Computed values

Compound, System, Functional, Remark, Si-29 contact hyperfine constant [MHz], ²⁹Si anisotropic hyperfine parameter b (with A∥ = a + 2b) [MHz]
4H-SiC, "sulfur–nitrogen complex (S_C–Nᵢ), 4H polytype, charge 0, spin 1/2, on the hexagonal site of C, about C1 symmetry, nucleus: Si with 3 C at 1.84 to 1.88 Å, 1 S at 2.14 Å and 1 Si at 2.63 Å, with the most spin", PBEsol on HSE06 geometries, this charge is never the stable one; the isotropic part lacks core polarization, -87.1, -23.6
c-Si, "gold–sodium complex (Au_Si–Naᵢ), charge -1, spin 1/2, about C1 symmetry, nucleus: Si with 3 Si at 2.34 to 2.42 Å, 1 Au at 2.50 Å and 1 Na at 2.77 Å, with the most spin", r²SCAN on HSE06 geometries, the isotropic part lacks core polarization, -201, -30.6